First-principles data

Calculations on InAs (F-43m) with Zn on 1.56% of the In sites (2.8×10²⁰ cm⁻³) (periodic array of neutral dopants, at the undoped r2SCAN+rVV10 lattice, no spin-orbit coupling) with r²SCAN (remark: not checked against measurements) yield a height of the valence-band maximum (VBM) above the Fermi energy of 0.113 eV and a distance of the Fermi level below the bottom of the conduction band of 0.246 eV. With HSE06 on r²SCAN geometries, we obtain for SiGe (F-43m) with B on 3.7% of the Si sites (8.7×10²⁰ cm⁻³) (ordered alloy, periodic array of neutral dopants, at the undoped r2SCAN lattice, no spin-orbit coupling) (remark: not checked against measurements) a height of the valence-band maximum (VBM) above the Fermi energy of 0.334 eV and a distance of the Fermi level below the bottom of the conduction band of 1.384 eV. Calculations on 2H-WS2 (P63/mmc) with Nb on 12.5% of the W sites (2.3×10²¹ cm⁻³) (bulk layered crystal, periodic array of neutral dopants, at the undoped r2SCAN+rVV10 lattice, no spin-orbit coupling) with TASK on r²SCAN+rVV10 geometries (remark: not checked against measurements) yield a hole Fermi energy E_v − E_F of the undoped host at equal hole density in the rigid-band approximation of 0.754 eV and an electronic density of states at E_F from the undoped band structure, held rigid with the same number of valence band holes of 9.5e+21 per eV per cm³. With TASK on r²SCAN geometries, we obtain for Si₃Ge (P-4m2) with a substitutional In concentration of 7.5×10²⁰/cm³ (6.25% of Ge lattice sites) (ordered alloy supercell, periodic charge-neutral doping, pristine r2SCAN lattice constants, SOC not included) (remark: not checked against measurements) a distance of E_F below the VB edge (undoped host, equal number of holes, jellium countercharge) of 0.317 eV. With HSE06 on r²SCAN geometries, we obtain for Ge (Fd-3m) with Ga on 1.85% of the Ge sites (8.1×10²⁰ cm⁻³) (periodic array of neutral dopants, at the undoped r2SCAN lattice, no spin-orbit coupling, conduction band edge taken at L) (remark: not checked against measurements) a distance of E_F below the VB edge (undoped host, equal number of holes, jellium countercharge) of 0.367 eV. With r²SCAN on r²SCAN+rVV10 geometries, we obtain for hexagonal WS₂ (2H, P63/mmc) with 12.5% V occupancy of the W site (2.3×10²¹ V atoms/cm³) (layered bulk, neutral dopants in a periodic supercell, undoped r2SCAN+rVV10 lattice parameters, without SOC) (remark: not checked against measurements) a distance of E_F below the VB edge (undoped host, equal number of holes, jellium countercharge) of 0.725 eV. Calculations on GaAs (F-43m) with Zn on 6.25% of the Ga sites (1.4×10²¹ cm⁻³) (periodic array of neutral dopants, at the undoped r2SCAN lattice, no spin-orbit coupling) with LAK on r²SCAN geometries (remark: not checked against measurements) yield a hole Fermi energy E_v − E_F of the undoped host at equal hole density in the rigid-band approximation of 0.342 eV and an electronic density of states at E_F from the undoped band structure, held rigid with the same number of valence band holes of 6.5e+21 per eV per cm³. With HSE06 on r²SCAN geometries, we obtain for GaN (space group P63mc) with 2.08% Be occupancy of the Ga sites (9.2×10²⁰ Be atoms per cm³) (neutral dopants on a regular lattice, r2SCAN cell of the dopant-free crystal, SOC off) (remark: not checked against measurements) a distance of E_F below the VB edge (undoped host, equal number of holes, jellium countercharge) of 0.148 eV. Calculations on 2H-MoS2 (P63/mmc) with V on 2% of the Mo sites (3.7×10²⁰ cm⁻³) (bulk layered crystal, periodic array of neutral dopants, at the undoped r2SCAN+rVV10 lattice, no spin-orbit coupling) with LAK on r²SCAN+rVV10 geometries (remark: not checked against measurements) yield a distance of E_F below the VB edge (undoped host, equal number of holes, jellium countercharge) of 0.243 eV. With HSE06 on r²SCAN+rVV10 geometries, we obtain for 2H-MoS₂ (P63/mmc) containing 2.3×10²¹ cm⁻³ substitutional Ta_Mo defects (12.5% of Mo sites) (layered bulk, neutral dopants in a periodic supercell, undoped r2SCAN+rVV10 lattice parameters, without SOC) (remark: not checked against measurements) a distance of E_F below the VB edge (undoped host, equal number of holes, jellium countercharge) of 0.745 eV. With HSE06 on r²SCAN geometries, we obtain for Ge-doped GaAs (F-43m, 6.25% of As sites substituted, 1.4×10²¹ cm⁻³) (neutral dopants on a regular lattice, r2SCAN cell of the dopant-free crystal, SOC off) (remark: not checked against measurements) a height of the valence-band maximum (VBM) above the Fermi energy of 0.322 eV and a distance of the Fermi level below the bottom of the conduction band of 1.547 eV. Calculations on GaAs (space group F-43m) doped with 6.9×10²⁰ cm⁻³ Ge occupying 3.12% of the As sublattice (neutral dopants on a regular lattice, r2SCAN cell of the dopant-free crystal, SOC off) with TASK on r²SCAN geometries (remark: not checked against measurements) yield a hole Fermi energy E_v − E_F of the undoped host at equal hole density in the rigid-band approximation of 0.236 eV and an electronic density of states at E_F from the undoped band structure, held rigid with the same number of valence band holes of 4.6e+21 per eV per cm³. With r²SCAN on r²SCAN+rVV10 geometries, we obtain for 2H-MoS₂:Ta (P63/mmc, [Ta] = 7.7×10²⁰ cm⁻³, 4.17% of Mo sites) (layered bulk, neutral dopants in a periodic supercell, undoped r2SCAN+rVV10 lattice parameters, without SOC) (remark: not checked against measurements) a height of the valence-band maximum (VBM) above the Fermi energy of 0.352 eV and a distance of the Fermi level below the bottom of the conduction band of 1.343 eV. Calculations on 2H-MoS2 (P63/mmc) with As on 1% of the S sites (3.7×10²⁰ cm⁻³) (bulk layered crystal, periodic array of neutral dopants, at the undoped r2SCAN+rVV10 lattice, no spin-orbit coupling) with r²SCAN on r²SCAN+rVV10 geometries (remark: not checked against measurements) yield a height of the valence-band maximum (VBM) above the Fermi energy of 0.226 eV and a distance of the Fermi level below the bottom of the conduction band of 1.227 eV. With HSE06 on r²SCAN geometries, we obtain for Si (Fd-3m) with B on 1.85% of the Si sites (9.2×10²⁰ cm⁻³) (periodic array of neutral dopants, at the undoped r2SCAN lattice, no spin-orbit coupling) (remark: not checked against measurements) a hole Fermi energy E_v − E_F of the undoped host at equal hole density in the rigid-band approximation of 0.283 eV and an electronic density of states at E_F from the undoped band structure, held rigid with the same number of valence band holes of 5.1e+21 per eV per cm³. With LAK on r²SCAN+rVV10 geometries, we obtain for 2H-WS2 (P63/mmc) with Ta on 4.17% of the W sites (7.7×10²⁰ cm⁻³) (bulk layered crystal, periodic array of neutral dopants, at the undoped r2SCAN+rVV10 lattice, no spin-orbit coupling) (remark: not checked against measurements) a height of the valence-band maximum (VBM) above the Fermi energy of 0.408 eV and a distance of the Fermi level below the bottom of the conduction band of 1.548 eV.